Calculated properties

- ditantalum silicide [I4/mcm], magnesium-for-silicon substitution (Mg_Si), 25% Mg: r2SCAN+SOC D(E) averaged from about 0.4 eV below to about 0.4 eV above E_F 0.553 states/eV per atom
- Ta3Fe [Pm-3n]: HISS D(E) averaged from about 0.4 eV below to about 0.4 eV above E_F 0.457 states/eV per atom